Calculated properties

MgZr(PO4)2·4H2O (P-1) by r2SCAN -> conduction-band density-of-states effective mass 3.2 mₑ, N_c at 300 K 1.4e+20 cm⁻³, energy offset of the second conduction band from the first 0.13 eV, hole effective mass m_p* 8.7 mₑ, valence band DOS mass 13 mₑ, N_v at 300 K 1.1e+21 cm⁻³
RbKSiSe2S (C2/m) by r2SCAN+rVV10 -> conduction-band density-of-states effective mass 1.0 mₑ, N_c at 300 K 2.7e+19 cm⁻³, energy offset of the second conduction band from the first 0.70 eV, hole effective mass m_p* 3.2 mₑ, valence band DOS mass 5.4 mₑ, N_v at 300 K 3.1e+20 cm⁻³